In2Ga8As5Sb5 (Cm), +2% biaxial strain in the (001) plane, other dimensions held
functional: DFT (PBEsol)
mean in-plane normal stress in the tension-positive convention: 2.356 GPa

tetragonal HfO2, uniaxial strain ε = +2% along [001]
functional: DFT (PBEsol)
softest optical mode frequency at q = 0 (negative if unstable): 73.51 1/cm
average electronic part of the relative permittivity: 5.094
expt.: unstrained HfO2 (phase not stated): electronic permittivity = 4 (from refractive index squared)